At the PET-OMat-S (machine-learned potential) level, hexagonal Sn2CuAu (P-6m2) shows a bulk modulus of 71 GPa.